DFT results

crystal, system, method, result
first transition state in the aqueous cleavage of the Si-O bond of Si(OSiH3)(OH)F-OSiH3 (a cluster model of SiO2) by two HF, "3 further explicit waters, etchant at 1 mol/L, its parts already together, associative path; at this point: Si-F forms", ωB97M-V/SMD//B3LYP-D4, bond order (Wiberg) of the Si–O linkage to the departing fragment 0.71; IAO charge on the central Si atom 1.97 e; IAO charge q(O) of the leaving atom -1.00 e; Wiberg bond index (WBI) for the incipient Si–F bond 0.18
the first transition state in the aqueous cleavage of the Si-O bond of Si(OSiH3)3-OSiH3 (a cluster model of SiO2) by HF with HCl, "3 further explicit waters, etchant at 1 mol/L, its parts already together, associative path; at this point: Si-F forms and 2 H transfers", ωB97M-V/SMD//B3LYP-D4, bond order (Wiberg) of the Si–O linkage to the departing fragment 0.57; IAO charge on the central Si atom 1.89 e; IAO charge q(O) of the leaving atom -0.98 e; Wiberg bond index (WBI) for the incipient Si–F bond 0.23
third transition state in the aqueous cleavage of the Si-O bond of Si(OH)F2-OH by HF2⁻, "3 further explicit waters, etchant at 1 mol/L, associative path; at this point: Si-O breaks", ωB97M-V/SMD//B3LYP-D4, bond order (Wiberg) of the Si–O linkage to the departing fragment 0.08; IAO charge on the central Si atom 2.09 e; IAO charge q(O) of the leaving atom -0.83 e
the second transition state in the aqueous cleavage of the Si-O bond of Si(CH3)(OH)2-OH (a cluster model of a low-k organosilicate) by water (helped by H3PO4), "3 further explicit waters, etchant at 1 mol/L, associative path; at this point: Si-O breaks and 2 H transfers", ωB97M-V/SMD//B3LYP-D4, bond order (Wiberg) of the Si–O linkage to the departing fragment 0.32; IAO charge on the central Si atom 1.78 e; IAO charge q(O) of the leaving atom -0.71 e
the second transition state in the aqueous cleavage of the Si-O bond of Si(OH)F2-OH by two HF, "3 further explicit waters, etchant at 1 mol/L, its parts already together, associative path; at this point: H transfer", ωB97M-V/SMD//B3LYP-D4, bond order (Wiberg) of the Si–O linkage to the departing fragment 0.61; IAO charge on the central Si atom 2.04 e; IAO charge q(O) of the leaving atom -0.78 e
third intermediate in the aqueous cleavage of the Si-O bond of SiF3-OZr(OH)3 (a cluster model of a silicate of Zr) by HF2⁻, "3 further explicit waters, etchant at 1 mol/L, associative path; at this point: adduct", ωB97M-V/SMD//B3LYP-D4, bond order (Wiberg) of the Si–O linkage to the departing fragment 0.47; IAO charge on the central Si atom 2.00 e; IAO charge q(O) of the leaving atom -0.83 e
transition state of the first step in aqueous-phase Si-O cleavage of the SiO2 model compound Si(OH)2F-OSiH3 by F⁻, "6 further explicit waters, etchant at 1 mol/L, associative path; at this point: Si-F forms", ωB97M-V/SMD//B3LYP-D4, bond order (Wiberg) of the Si–O linkage to the departing fragment 0.73; IAO charge on the central Si atom 1.96 e; IAO charge q(O) of the leaving atom -1.02 e; Wiberg bond index (WBI) for the incipient Si–F bond 0.17
first transition state in the aqueous cleavage of the Si-O bond of Si(CH3)(OH)2-OSi(OH)3 (a cluster model of a low-k organosilicate) by two HF, "3 further explicit waters, etchant at 1 mol/L, its parts already together, associative path; at this point: Si-F forms", ωB97M-V/SMD//B3LYP-D4, bond order (Wiberg) of the Si–O linkage to the departing fragment 0.61; IAO charge on the central Si atom 1.82 e; IAO charge q(O) of the leaving atom -1.02 e; Wiberg bond index (WBI) for the incipient Si–F bond 0.20
second transition state in the aqueous cleavage of the Si-O bond of Si(CH3)2-O in the ring Si(CH3)2O(SiH2O) (a cluster model of a low-k organosilicate) by F⁻, "3 further explicit waters, etchant at 1 mol/L, associative path; at this point: Si-O breaks", ωB97M-V/SMD//B3LYP-D4, bond order (Wiberg) of the Si–O linkage to the departing fragment 0.27; IAO charge on the central Si atom 1.70 e; IAO charge q(O) of the leaving atom -1.14 e
first transition state in the aqueous cleavage of the Si-O bond of Si(OH)3-OH by HF, "6 further explicit waters, etchant at 1 mol/L, associative path; at this point: Si-F forms", ωB97M-V/SMD//B3LYP-D4, bond order (Wiberg) of the Si–O linkage to the departing fragment 0.71; IAO charge on the central Si atom 1.92 e; IAO charge q(O) of the leaving atom -0.88 e; Wiberg bond index (WBI) for the incipient Si–F bond 0.18
fourth intermediate in the aqueous cleavage of the Si-O bond of SiF3-OSiH3 (a cluster model of SiO2) by H3PO4, "4 further explicit waters, etchant at 1 mol/L, associative path; at this point: adduct", ωB97M-V/SMD//B3LYP-D4, bond order (Wiberg) of the Si–O linkage to the departing fragment 0.38; IAO charge on the central Si atom 1.95 e; IAO charge q(O) of the leaving atom -0.82 e
first transition state of Si-O bond scission in SiF3-OSiH3 (cluster model of SiO2) by acid hydrolysis with H3O⁺ in water, "1 further explicit water, etchant at 1 mol/L, associative path; at this point: Si-O forms", ωB97M-V/SMD//B3LYP-D4, bond order (Wiberg) of the Si–O linkage to the departing fragment 0.71; IAO charge on the central Si atom 2.08 e; IAO charge q(O) of the leaving atom -0.99 e; Wiberg bond index (WBI) for the incipient Si–O bond 0.24